We ran r2SCAN meta-GGA on AsNaOPu (P4/nmm) and found that its shortest Pu–O bond length is 2.32 Å, its Na–Na nearest-neighbor distance is 2.79 Å and its shortest Na–As bond length is 2.90 Å.
We ran r2SCAN+rVV10 on Y6AlSe4 (Cmcm) and found that its shortest Y–Se bond length is 2.79 Å and its shortest Y–Al bond length is 3.00 Å.